Calculated properties

trigonal In7GaSb5As3 (space group P3m1, No. 156) was studied in DFT (PBEsol), where its volume per atom equals 31.5 Å^3/atom.